compound & symmetry & case & experimental value & theory & remark & result \\
\hline
Mg3SSe2 & Cc & Te substituting for S, 1 in 6 & - & DFT-HSE06 & - & calculated largest gap near E$_{F}$ 3.451 eV; calculated occupied-unoccupied gap 3.451 eV \\
TiTaRu$_{6}$ & P4/mmm, No. 123 & neutral tantalum vacancy, 32-atom supercell & - & N12 & - & DOS near E$_{F}$ (about ±0.4 eV) 1.294 states/eV per atom \\
ordered Hf$_{0.25}$Zr$_{0.75}$CoZn & Cm, No. 8 & - & - & DFT-PBEsol & - & formation energy -0.40 eV/atom \\
Ca$_{7}$Mg$_{2}$N$_{6}$ & C2/m, No. 12 & sulfur replacing nitrogen (5-fold site), substitution level 1/12 & - & HISS & - & calculated largest gap near E$_{F}$ 1.459 eV; calculated occupied-unoccupied gap 0.940 eV; net μ$_{spin}$ per cell 1 Bohr magnetons; largest single-site spin moment (m$_{max}$) 0.045 Bohr magnetons \\
LaFeSi2 & Cmcm & (001) surface, 8.0 Å film & - & DFT-PBEsol & - & nearest-neighbor distance averaged over all atoms 2.436 angstrom; film thickness (nucleus to nucleus) 6.283 angstrom; shortest interatomic distance d$_{min}$ 2.219 angstrom \\
FeCo$_{3}$Ni$_{4}$ (11-20) surface & R3m, No. 160 & 3.7 Å thick film & - & DFT-PBEsol & - & magnetic moment 1.41 Bohr magnetons per atom \\
Ti$_{6}$PtSn & Pm-3, No. 200 & zinc replacing platinum, substitution level 1/4 & - & DFT-r2SCAN & - & DOS near E$_{F}$ (about ±0.4 eV) 1.030 states/eV per atom \\
Hf$_{2}$CoAl$_{8}$ & P4/mmm, No. 123 & - & - & DFT-PBEsol & - & DOS near E$_{F}$ (about ±0.4 eV) 0.383 states/eV per atom \\
Ba$_{3}$Be$_{3}$AsP$_{2}$H$_{3}$ & R3, No. 146 & - & - & revTPSS & - & CBM effective mass 0.96 mₑ \\
ScSb$_{5}$Se$_{6}$Te$_{3}$ & Cm, No. 8 & - & - & PET-OMAD-S+D3(BJ) (machine-learned potential) & - & min. optical phonon freq. at Γ (imag. as negative) 46.31 1/cm \\
alpha-NiMoO$_{4}$ & - & - & formation enthalpy -251.3 kcal/mol (298 K) & DFT (LDA) & doubtful: it includes the strain energy of another functional's geometry & formation energy -1.69 eV/atom \\
PdAl$_{6}$Ge$_{2}$ & P31m, No. 157 & - & - & MN15-L & - & DOS near E$_{F}$ (about ±0.4 eV) 0.305 states/eV per atom \\